Calculated properties

Crystal & Symmetry & Case & Theory & Remark & Result \\
\hline
Nb$_2$Ta & #12 & +1.5% uniaxial strain along [100] & GGA-PBEsol & doubtful: it relaxed to a cell whose proportions differ from the given one's by over 8% & density of electronic states g(E) within roughly 0.2 eV on either side of the Fermi level 1.423 states/eV per atom; Fermi-surface average of v$_F$ 4.669 10⁵ m/s; strain energy 1.654 meV/atom; longitudinal stress in uniaxial tension (+) or compression (−) 1.836 GPa \\
NiAu & #129 & at 8 GPa & WC & - & density of electronic states g(E) within roughly 0.2 eV on either side of the Fermi level 1.017 states/eV per atom; Fermi-surface average of v$_F$ 2.424 10⁵ m/s; spin polarisation in the vicinity of the Fermi level -59.45 %; maximum local spin moment 0.481 μ_B \\
Au$_3$InBi$_2$ & #139 & - & optB88-vdW & doubtful & density of electronic states g(E) within roughly 0.2 eV on either side of the Fermi level 0.493 states/eV per atom \\
Pt6AuSb & Fm-3m & - & HSE & - & density of electronic states g(E) within roughly 0.2 eV on either side of the Fermi level 0.591 states/eV per atom \\